DFT results

* LaSiBO5 stillwellite in No. 144: DFT-r2SCAN convex hull distance ΔE_hull 0.0 meV atom⁻¹, cohesive energy 6.87 eV atom⁻¹, volumetric mass density 4.64 g/cm^3
* La2GeS (001) in No. 141, terminated by La2GeS over La2GeS: r2SCAN+rVV10 outward relaxation of surface La atoms relative to the slab center -0.08 Å, outward relaxation of surface Ge atoms relative to the slab center -0.03 Å, outward relaxation of surface S atoms relative to the slab center -0.02 Å
* LaMnNiGe2 (101) in No. 119, terminated by Mn over Ge and, on the other side, terminated by La over Ni: DFT-r2SCAN surface energy averaged over both terminations 1.39 J/m^2, tensile surface stress averaged over both faces and all in-plane directions 1.1 N/m
* Ba2MgBi2 in No. 36, Bi self-interstitial (Bi_{i}), growth conditions most conducive to defect formation: r2SCAN+rVV10 with HSE06 band edges (remark: further charges may be stable) defect formation energy of the +3 charge state for EF at the valence band edge 1.00 eV, defect formation energy of the +2 charge state for EF at the valence band edge 0.73 eV, defect formation energy of the +1 charge state for EF at the valence band edge 1.03 eV, defect formation energy of the 0 charge state for EF at the valence band edge 1.27 eV, defect formation energy of the -1 charge state for EF at the valence band edge 1.81 eV, defect formation energy of the -2 charge state for EF at the valence band edge 3.31 eV